Simulation summary

1. gaseous IrCl(PF3)2, name: chlorobis(trifluorophosphine)iridium: G0W0@ωB97X-D3(BJ)//ωB97X-D3(BJ) (remark: not checked against measurements) binding energy of occupied level 19 (counted from the highest, with levels of like energy grouped) 24.6 eV, binding energy of occupied level 20 (counted from the highest, with levels of like energy grouped) 39.0 eV, binding energy of occupied level 21 (counted from the highest, with levels of like energy grouped) 40.6 eV